Simulation summary

praseodymium aluminate [R-3c, no. 167] was studied in HSE06, where its calculated energy gap equals 4.70 eV.

The (111) face of L12 Fe3Ge (8.3-Å-thick slab) was studied in PBEsol, where its average nearest-neighbor distance ⟨d_NN⟩ equals 2.497 Å, its z_max − z_min of the slab's atomic positions equals 6.651 Å and its minimum distance between any two atoms equals 2.482 Å.

Gd at the Ti position in anti-CdI2-type dititanium oxide (1 out of 18) was studied in r2SCAN, where its density of states N(E) averaged over approximately E_F ± 0.4 eV equals 0.406 states/eV per atom, its spin polarization near E_F equals -4.62 %, its net spin magnetization integrated over the cell equals 6.983 μB and its maximum spin magnetic moment on a single atom equals 6.960 μB.

Within PBEsol, Cd2Zn3S3Se2 [Imm2, no. 44] is found to have an electron band mass of 0.11 m_0.

Within LDA, CuI2Br [P21/m, no. 11] is found to have a formation energy of -0.68 eV per atom.

Within HISS, the (11-20) face of Mg2NiO3 [P-3m1, no. 164] (6.0-Å-thick slab) is found to have an ionisation energy of 5.75 eV.

Neutral Ta on the Zn site in TaPd9Zn2 [P4/mmm, no. 123] (supercell of 48 atoms) was studied in r2SCAN, where its density of states N(E) averaged over approximately E_F ± 0.4 eV equals 0.570 states/eV per atom.

Within r2SCAN+SOC, neutral Zn on the vanadium site in V2Ir3Zn [P4/mmm, no. 123] (relative to the pure elements, supercell of 24 atoms) (remark: doubtful: it includes the strain energy of another functional's geometry) is found to have a defect formation energy of 0.64 eV.

Within PBEsol, P at the O position in BaAlBO3F2 [P-62c, no. 190] (1 out of 18) is found to have an energy of substitution of 7.81 eV.

Within HSEsol, the (100) face of AgCo2NiF8 [Cmmm, no. 65] (9.9-Å-thick slab) (remark: not the ground state) is found to have a maximum spin magnetic moment on a single atom of 2.932 μB.

A neutral La vacancy in La2AsSe [I41/amd] (32-atom cell, from the pure elements) was studied in LDA (remark: doubtful: it includes the strain energy of another functional's geometry), where its defect formation energy equals 3.85 eV.

Within r2SCAN+rVV10, S at the Te position (site 1 of 2) in NbW3Se6Te2 [P3m1, no. 156] (1 out of 8) is found to have a density of states N(E) averaged over approximately E_F ± 0.4 eV of 0.246 states/eV per atom.

The (001) surface of Mg8PdAu2 [Immm] (12.5 Å film) was studied in LDA, where its calculated energy gap equals 0.00 eV.

Within r2SCAN+rVV10, the neutral Cd vacancy (site 4 of 4) in Cd4ZnSSe4 [R3m, no. 160] (relative to the pure elements, supercell of 30 atoms) (remark: doubtful: it includes the strain energy of another functional's geometry) is found to have a defect formation energy of 4.31 eV.

Within AM05, Ge at the Te position in moncheite (platinum ditelluride) (1 out of 18) is found to have a density of states N(E) averaged over approximately E_F ± 0.4 eV of 0.386 states/eV per atom.

Rh at the Si position in tribarium silicate [I4/mcm, no. 140] (1 out of 4) was studied in r2SCAN+rVV10, where its net spin magnetization integrated over the cell equals 1 μB and its maximum spin magnetic moment on a single atom equals 0.470 μB.

Within r2SCAN, neutral Si on the Ge site (site 1 of 2) in PdCo7Si2Ge2 [Pm, no. 6] (supercell of 24 atoms) is found to have a density of states N(E) averaged over approximately E_F ± 0.4 eV of 0.611 states/eV per atom, a spin polarization near E_F of -40.58 %, a net spin magnetization integrated over the cell of 11.52 μB and a maximum spin magnetic moment on a single atom of 1.292 μB.

A film, in (100) orientation, of potassium cuprate(III) (approx. thickness 9 Å, Na instead of the outermost K) was studied in PBEsol, where its E_vac − E_CBM equals 4.28 eV.

Ta at the W position in Mg3WO6 [P21/c, no. 14] (1 out of 4) was studied in revTPSS, where its net spin magnetization integrated over the cell equals 1 μB and its maximum spin magnetic moment on a single atom equals 0.170 μB.

Si4GeSn3 [P3m1, no. 156] was studied in PET-OMAD-S (machine-learned potential), where its G_VRH equals 31.53 GPa, its Hill Young's modulus E_H equals 80.71 GPa, its c11 equals 104.7 GPa, its c12 equals 42.72 GPa, its c13 equals 33.72 GPa and its c33 equals 120.8 GPa.

Within mTASK, a neutral Cs vacancy in Cs2Te3 [Immm] (35-atom cell) is found to have a calculated largest energy gap near the Fermi level of 1.414 eV and a calculated gap between the highest occupied and lowest unoccupied levels of 0.000 eV.

Within HSE06, Ru4CuAl5 [P4/m] is found to have a calculated energy gap of 0.00 eV.

Within PBEsol, selenium trioxide [R-3c, no. 167] is found to have an electron band mass of 0.37 m_0.

Within PBEsol, the neutral Ge vacancy (site 2 of 5) in Ba7Al4Ge9 [Fmm2, no. 42] (relative to the pure elements, supercell of 40 atoms) is found to have a defect formation energy of 1.55 eV.